First-principles data

monoclinic W2NbTaAs8 in Cm by DFT (PBE) -> density of states within about 0.4 eV of the Fermi energy 0.343 states/eV per atom
cubic TiKH3 in Pm-3m, on the lattice of KVH3 by r2SCAN meta-GGA (remark: doubtful) -> density of states within about 0.4 eV of the Fermi energy 0.703 states/eV per atom
rhombohedral Ti4MgO8 in R-3m by GFN1-xTB (tight binding) -> density of states within about 0.4 eV of the Fermi energy 0.640 states/eV per atom
Pb2SiGe3 in P3m1 by r2SCAN meta-GGA -> density of states within about 0.4 eV of the Fermi energy 0.143 states/eV per atom